Computed values

formula, space group, case, functional, remark, result
interstitial H near the interface of HfO2 on Ge(001), -, "0.4 Å into the Ge from interface 2, the lower (001) face of Ge against HfO2, bonded to 1 O at charge +1, bonded to 1 O at charge -1, Fermi level at the VBM of Ge, against H2 molecules", HSE06, "one site in one model; includes a wider rearrangement of the stack; the H stays a proton, with its electrons on the stack's own atoms; its depth differs with its charge; not checked against measurements", defect formation energy in charge state -1 0.87 eV
diamond cubic elemental silicon, -, "sodium at an interstitial site complexed with a substitutional gold dopant, charge -1, spin 1/2, about C1 symmetry, nucleus: Si with 4 Si at 2.36 to 2.37 Å, 3.84 Å from the atom with the most spin", HSE06, the isotropic part lacks core polarization, smallest-magnitude principal value of the ²⁹Si hyperfine tensor -22.4 MHz; middle principal silicon-29 HFC value by magnitude -23.1 MHz; ²⁹Si HF tensor principal value A_ii (largest in magnitude) -35.0 MHz
amorphous In-Ga-Zn oxide (In:Ga:Zn = 1:4:1), -, "Ga atom (neighbours O at 1.87, 1.88, 1.94 and 2.22 Å; H at 1.73 Å; nearest metal Zn at 2.99 Å; 1.73 Å from the defect) at an O vacancy holding two H (charge +2; as one H on metal and a hydroxyl; the missing O was bonded to 1 In, 1 Ga and 1 Zn; nearest metals Ga at 2.0 Å, In at 2.2 Å, Zn at 2.2 Å, Ga at 3.2 Å and Ga at 3.8 Å)", LAK on r²SCAN geometries, such values missed their lab check; a learned potential made the glass, ⁷¹Ga NMR quadrupolar coupling parameter C_Q -20.9 MHz; quadrupole asymmetry parameter η 0.86
bilayer of GaSe-type GaInSe2 (Se-Ga-In-Se from the bottom) in AbbA AbbA stacking, -, "sites lettered from the bottom, anions in capitals", HSE06-D3(BJ) on r²SCAN+rVV10 geometries, not checked against measurements, potential step (top vacuum minus bottom vacuum) -468.2 mV
baddeleyite-type hafnium dioxide, -, "lanthanum-for-hafnium substitution complexed with a lanthanum-for-hafnium substitution, charge -1, spin 1/2, about C1 symmetry, nucleus: O with 2 Hf at 2.15 to 2.16 Å and 1 La at 2.54 Å, with the most spin", DD-PBE0 on HSE06 geometries, this charge is never the stable one, isotropic part of the ¹⁷O hyperfine tensor -45.2 MHz; A_dip(¹⁷O) (A∥ = A_iso + 2A_dip) -120 MHz; nuclear quadrupole coupling constant of ¹⁷O -14.1 MHz; Voronoi spin population of the atom 0.799 electrons
"ZnO(10-10) (wurtzite), fluorinated, 11.9 F per square nanometre", -, "W atom (in F6W; bonded to 6 F, and to O of the surface) of reacted WF6 (split into F5W (on O and Zn) and F (on Zn)), coverage 0.75 per nm²", HSE06 ΔSCF on r²SCAN+rVV10 geometries, "its lab check passed, but had no case like this; the surface is metastable, as it has a lower form; its calibration, in a metal, may not carry over; other products may be lower; less sure, as electrons probably drifted into a level that the hole pulls down; functionals disagree widely; less sure for a transition metal in a compound", binding energy E_b of the tungsten 4f7/2 level with respect to the vacuum level of the surface without adsorbates (calibrated to one measured line) 44.59 eV
"Ti/C co-substituted wurtzite Al0.67Sc0.33N (8.33% of cation sites Ti, 8.33% of anion sites C)", -, "stress-free, one quasi-random Al28Sc16Ti4C4N44 cell, uniform polarization reversal through the layered hexagonal structure", PBEsol, not checked against measurements, "ferroelectric switching barrier 35.6 meV per formula unit; E_reversed − E_initial (dopants fixed in place) 22.3 meV per formula unit; spontaneous polarisation along c, taken as half the switched charge 94.5 μC/cm2"
"P42/nmc-phase Hf0.5Zr0.5O2 whose cation sites are 12.5% Eu and whose O sites are 3.12% vacant, the vacancies compensating the dopant", -, "stress-free, one quasi-random Hf14Zr14Eu4O62 cell", r²SCAN+rVV10, "not checked against measurements; the tetragonal cell is distorted, and is tetragonal only on average; nearer to cubic than to tetragonal; 4f levels left out", theoretical bandgap energy (counting any defect levels) 4.44 eV
gaseous RhCp(CNMe), -, name: (cyclopentadienyl)(methyl isocyanide)rhodium, binary-encounter-Bethe (BEB) theory on G0W0 levels//ωB97X-D3(BJ), not checked against measurements; a ground state's spin is unsure, "σ_ion (total, electron impact, 8 eV) 0.657 Å²; σ_ion (total, electron impact, 10 eV) 2.29 Å²; σ_ion (total, electron impact, 12 eV) 4.10 Å²; σ_ion (total, electron impact, 15 eV) 7.42 Å²; σ_ion (total, electron impact, 20 eV) 13.0 Å²; σ_ion (total, electron impact, 30 eV) 20.9 Å²"
amorphous Hf2Si2O5N2, -, "reaction Si-O + HCl → Si-Cl + H-O of one molecule with one Si-O bond, at one 1.6 Å bond picked for a low transition state and for a low product, with the attacked Si bonded to 3 O and 1 N, and the leaving O to 1 Si and 1 Hf at an angle of 137° to the bond, before the molecule comes", r²SCAN+rVV10, a learned potential made the glass, Bader charge on the attacked Si atom 3.18 e; atoms-in-molecules (AIM) net charge of the leaving oxygen -1.48 e
hydrogen transfer to the surface (SiH2I2* → SiHI2* + H*) on Si-terminated C54-TiSi2(111) with an initial I adatom density of 5.9 nm⁻², -, 1.36 nm² cell, rev-vdW-DF2, "this method missed its lab check on clean surfaces' barriers; the surface itself rearranges; the layer rearranges into a higher form than its reference, and a lower one may exist; the layer has a lower arrangement that the search missed; only an estimate, as no saddle converged", reverse activation energy relative to the separately adsorbed products 1.32 eV
W (wolfram), "Pm-3n, cubic", "A15 structure, in tension along [100], other stresses relaxed", r²SCAN, past the first instability in r2SCAN, shortest W–W bond length at peak stress among bonds present in the unstrained crystal 2.33 Å; largest separation of initially neighboring tungsten atoms at the highest stress reached 3.54 Å